amorphous mixed oxide of indium, gallium and zinc in the atomic proportions 2:1:1, O atom (bonded to 2 In, 1 Ga and 1 Zn at 1.82 to 2.45 Å), pristine structure from quench run 5 | HSE06 on r²SCAN geometries (remark: such values missed their lab check; a learned potential made the glass; the sign means little, as η is near 1) | NQCC C_Q for ¹⁷O 2.94 MHz